DFT results

gaseous WCp, name: (cyclopentadienyl)tungsten by B2GP-PLYP-D3(BJ)//ωB97X-D3(BJ) (remark: not checked against measurements; a ground state's spin is unsure; a structure keeps a stray imaginary mode) -> VIE 6.10 eV, electron affinity (vertical) 0.79 eV
gaseous Ta(SH)4, name: tetrakis(sulfanyl)tantalum by B2GP-PLYP-D3(BJ)//ωB97X-D3(BJ) (remark: not checked against measurements) -> VIE 7.17 eV, IP_ad 6.70 eV
gaseous TeMe(CF3), name: methyl(trifluoromethyl)tellurium by CCSD(T)//ωB97X-D3(BJ) (remark: not checked against measurements) -> VIE 8.80 eV, IP_ad 8.66 eV, EA_ad 0.44 eV, vertical detachment energy of the anion 1.52 eV
gaseous S(OH), name: hydroxosulfur by ωB97M-V//ωB97X-D3(BJ) (remark: not checked against measurements) -> VIE 9.64 eV, IP_ad 9.42 eV, electron affinity (vertical) 1.34 eV, EA_ad 1.58 eV, vertical detachment energy of the anion 1.79 eV
gaseous SiH(NiPr2), name: (diisopropylamido)hydridosilicon by r2SCAN-D4//ωB97X-D3(BJ) (remark: not checked against measurements) -> VIE 7.90 eV, IP_ad 7.42 eV
gaseous ReOF5, name: pentafluorooxorhenium by PBE0-D3(BJ)//ωB97X-D3(BJ) (remark: not checked against measurements) -> VIE 14.30 eV, IP_ad 12.84 eV, electron affinity (vertical) 4.06 eV, EA_ad 4.41 eV, vertical detachment energy of the anion 4.88 eV
gaseous OsMe2, name: dimethylosmium by r2SCAN-D4//ωB97X-D3(BJ) (remark: not checked against measurements) -> VIE 7.41 eV, IP_ad 7.40 eV, electron affinity (vertical) 0.70 eV, EA_ad 0.86 eV, vertical detachment energy of the anion 1.97 eV
gaseous IrCl3(OH), name: trichloro(hydroxo)iridium by ωB97M-V//ωB97X-D3(BJ) (remark: not checked against measurements; spin-contaminated) -> VIE 10.63 eV
gaseous BrF2, name: bromine difluoride by B2GP-PLYP-D3(BJ)//ωB97X-D3(BJ) (remark: not checked against measurements) -> VIE 12.17 eV, IP_ad 10.60 eV, electron affinity (vertical) 3.63 eV, EA_ad 4.55 eV, vertical detachment energy of the anion 4.75 eV
gaseous VOCl, name: chlorooxovanadium by r2SCAN-D4//ωB97X-D3(BJ) (remark: not checked against measurements) -> VIE 9.01 eV, electron affinity (vertical) 1.81 eV, EA_ad 1.96 eV, vertical detachment energy of the anion 2.02 eV
gaseous Sn(SiH3), name: (silyl)tin by CCSD(T)//ωB97X-D3(BJ) (remark: not checked against measurements) -> VIE 7.25 eV, IP_ad 7.14 eV, electron affinity (vertical) 1.49 eV, EA_ad 1.58 eV, vertical detachment energy of the anion 1.64 eV
gaseous RhCl2, name: rhodium dichloride by B2GP-PLYP-D3(BJ)//ωB97X-D3(BJ) (remark: not checked against measurements) -> VIE 9.89 eV, electron affinity (vertical) 3.34 eV, EA_ad 3.46 eV, vertical detachment energy of the anion 3.60 eV
gaseous Ir(MeCp)2, name: bis(methylcyclopentadienyl)iridium by PBE0-D3(BJ)//ωB97X-D3(BJ) (remark: not checked against measurements) -> VIE 4.39 eV, IP_ad 3.80 eV, EA_ad 0.37 eV, vertical detachment energy of the anion 1.23 eV
gaseous BCl(OH), name: chloro(hydroxo)boron by PBE0-D3(BJ)//ωB97X-D3(BJ) (remark: not checked against measurements) -> VIE 8.80 eV, IP_ad 7.15 eV, electron affinity (vertical) 0.34 eV, AEA (anion consists of loosely bound fragments) 1.75 eV, vertical detachment energy (VDE) of the anion as a loosely bound fragment complex 4.40 eV
gaseous AlH3(AsH3), name: (arsine)trihydridoaluminium by PBE0-D3(BJ)//ωB97X-D3(BJ) (remark: not checked against measurements) -> VIE 10.07 eV, IP_ad 8.94 eV, AEA (anion consists of loosely bound fragments) 0.64 eV, vertical detachment energy (VDE) of the anion as a loosely bound fragment complex 2.85 eV
gaseous Hf(OMe)4, name: tetramethoxohafnium by B2GP-PLYP-D3(BJ)//ωB97X-D3(BJ) (remark: not checked against measurements) -> VIE 9.45 eV, IP_ad 9.17 eV
gaseous Si(CF3)4, name: tetrakis(trifluoromethyl)silane by ωB97M-V//ωB97X-D3(BJ) (remark: not checked against measurements; probably too low, as the hole spreads too widely) -> VIE 12.85 eV
gaseous Ni(PF3)4, name: tetrakis(trifluorophosphine)nickel by ωB97M-V//ωB97X-D3(BJ) (remark: not checked against measurements; the double hybrid and the other functionals disagree) -> VIE 9.34 eV, IP_ad 8.30 eV
gaseous GaMe(SiMe3), name: methyl(trimethylsilyl)gallium by ωB97M-V//ωB97X-D3(BJ) (remark: not checked against measurements) -> VIE 6.35 eV, IP_ad 5.41 eV, electron affinity (vertical) 0.52 eV, EA_ad 1.10 eV, vertical detachment energy of the anion 1.51 eV
gaseous BF3(thf), name: trifluoro(tetrahydrofuran)boron by ωB97M-V//ωB97X-D3(BJ) (remark: not checked against measurements) -> VIE 11.58 eV, adiabatic ionization potential (cation consists of loosely bound fragments) 9.79 eV
gaseous Hf(vinyl)Cl3, name: trichloro(vinyl)hafnium by r2SCAN-D4//ωB97X-D3(BJ) (remark: not checked against measurements) -> VIE 10.17 eV, IP_ad 9.24 eV, electron affinity (vertical) 0.71 eV, EA_ad 0.93 eV, vertical detachment energy of the anion 1.81 eV
gaseous SbHF, name: fluorohydridoantimony by B2GP-PLYP-D3(BJ)//ωB97X-D3(BJ) (remark: not checked against measurements) -> VIE 8.68 eV, IP_ad 8.64 eV, electron affinity (vertical) 1.22 eV, EA_ad 1.32 eV, vertical detachment energy of the anion 1.36 eV
gaseous HfCpCl, name: chloro(cyclopentadienyl)hafnium by PBE0-D3(BJ)//ωB97X-D3(BJ) (remark: not checked against measurements; a ground state's spin is unsure) -> VIE 6.72 eV, IP_ad 6.43 eV, electron affinity (vertical) 0.59 eV, EA_ad 0.62 eV
gaseous GaH2(PH3), name: dihydrido(phosphine)gallium by B2GP-PLYP-D3(BJ)//ωB97X-D3(BJ) (remark: not checked against measurements) -> VIE 6.67 eV, IP_ad 5.84 eV, electron affinity (vertical) 0.40 eV, EA_ad 0.88 eV, vertical detachment energy of the anion 1.28 eV